Simulation summary

the third transition state in the aqueous cleavage of the Si-Si bond of Si(SiH3)F2-SiH3 (a cluster model of silicon) by HF2⁻, 3 further explicit waters, etchant at 1 mol/L, associative path; at this point: Si-Si breaks by ωB97M-V/SMD//B3LYP-D4 -> WBI(Si–Si_leaving) 0.12, partial charge on the central Si from IAO population analysis 1.63 e, leaving-silicon IAO charge -0.24 e
a-In-Ga-O (cation ratio In:Ga = 1:1), O atom (bonded to 2 In and 2 Ga at 1.94 to 2.25 Å), defect-free, quenched sample 2 by LAK on r2SCAN geometries (remark: such values missed their lab check; a learned potential made the glass) -> ¹⁷O NMR quadrupolar coupling parameter C_Q 2.41 MHz